DFT results

Crystal  Space group  System  Theory  Remark  Result  lab value
BaZnOSe  Cmcm  free holes  HSE06 with spin–orbit coupling  -  peak thermoelectric power factor per relaxation time at 300 K 4.3 ×10¹⁰ W/(m K² s); peak thermoelectric power factor per relaxation time at 600 K 12 ×10¹⁰ W/(m K² s); peak thermoelectric power factor per relaxation time at 900 K 21 ×10¹⁰ W/(m K² s)  -
YInSeS  P-6m2  -  r²SCAN and r²SCAN+rVV10  -  n (E ⊥ c) 2.799; refractive index for polarisation parallel to the c-axis 2.972  -
LiBaGe2  Pnma  -  r²SCAN with spin–orbit coupling  The undoped crystal's own electrons and holes change the coefficient by 10 μV/K or more up to 10²¹ per cm³ at 300 K, up to 10²¹ at 600 K and up to 10²¹ at 900 K, and the second set's often at heavier doping and lower temperature too. Those values hang on the overlap, and on giving electrons and holes the same relaxation time. r2SCAN can close a real gap. HSE06 gives these bands no gap  intrinsic Seebeck coefficient along the a axis at 300 K 5 uV/K; intrinsic Seebeck coefficient along the a axis at 600 K 10 uV/K; intrinsic Seebeck coefficient along the a axis at 900 K 15 uV/K; intrinsic Seebeck coefficient along the b axis at 300 K -3 uV/K; intrinsic Seebeck coefficient along the b axis at 600 K -4 uV/K; intrinsic Seebeck coefficient along the b axis at 900 K -5 uV/K  -
Ca[B(OH)4]2·2H2O  P2/c  -  r²SCAN and r²SCAN+rVV10  -  ε_∞ 2.37; ionic dielectric constant 2.60; refr. index 1.54; optical birefringence 0.012; reflectivity below the band gap 0.045; electronic dipole polarizability 14.6 Å³ per formula unit  refractive index = 1.498 (hexahydroborite, at 589 nm, least principal value)
RbCoFeF6  P-1  -  r²SCAN+U  has imaginary modes  phonon ω_min (imaginary modes negative) -40 cm-1; max. phonon frequency 604 cm-1  -
Cs3Sr2USe6  C2/m  -  r²SCAN+rVV10  -  rms displacement of U along the a axis at 298 K 0.088 Å; √⟨u_b²⟩ of U at 298 K 0.087 Å; rms thermal displacement of U atoms parallel to c at 298 K 0.093 Å; rms displacement of Se along the a axis at 298 K 0.111 Å; √⟨u_b²⟩ of Se at 298 K 0.111 Å; rms thermal displacement of Se atoms parallel to c at 298 K 0.111 Å  -
CdBe2Se3  Fdd2  at 300 K  r2SCAN  -  frequency below which phonons contribute 50% of κ_L in 100 nm grains 47 cm-1; frequency below which phonons contribute 90% of κ_L in 100 nm grains 156 cm-1  -
La4VOSe6  P63mc  -  r2SCAN  -  rms thermal displacement of Se atoms parallel to c at 298 K 0.099 Å; u_rms of Se perpendicular to c at 298 K 0.105 Å  -
SrCu2Ga  R-3m  -  r2SCAN  -  max. phonon frequency 250 cm-1; first moment of the normalized phonon density of states 132 cm-1; T_D derived from the average phonon frequency 254 K; width of the widest forbidden frequency range between phonon bands 7 cm-1; ZPE 24.6 meV/atom; gravimetric heat capacity at constant volume (298 K) 0.337 J/g·K  -
NiAl3  Pnma  at 600 K  r2SCAN  -  median mean free path of heat carriers 12 nm; median group velocity of heat-carrying phonons 3.8 km/s; median τ_ph (heat carriers) 3.2 ps  -
Ba4Ta2WO12  R3m  -  r2SCAN  -  one-dimensional rms displacement of Ba atoms at 0 K 0.036 Å; one-dimensional rms displacement of Ta atoms at 0 K 0.027 Å; one-dimensional rms displacement of W atoms at 0 K 0.028 Å; one-dimensional rms displacement of O atoms at 0 K 0.059 Å  -
Hf2Ni2GaBi  I-42d  -  r²SCAN with spin–orbit coupling  The undoped crystal's own electrons and holes change the coefficient by 10 μV/K or more up to 10¹⁹ per cm³ at 600 K and up to 10²⁰ at 900 K, and the second set's often at heavier doping and lower temperature too. Those values, of which some even have their sign reversed, hang on the gap, and on giving electrons and holes the same relaxation time. HSE06 gives these bands a gap of 0.42 eV  S_undoped(300 K) -214 uV/K; S_undoped(600 K) -111 uV/K; S_undoped(900 K) -97 uV/K  -